Computed values

ωB97X-D3(BJ) predicts that gaseous B(NH2)(NHtBu)2⁺ (doublet, cation of: aminobis(tert-butylamino)borane) has a Hirshfeld partial charge on boron of 0.23 e, a Hirshfeld charge of the amido ligand of 0.00 e, a least positive Hirshfeld charge on one tert-butylamido ligand of 0.32 e, a most positive Hirshfeld charge on one tert-butylamido ligand of 0.46 e, a spin population (Hirshfeld) of the boron atom of 0.00 and a Hirshfeld N_α − N_β for the amido ligand of -0.02.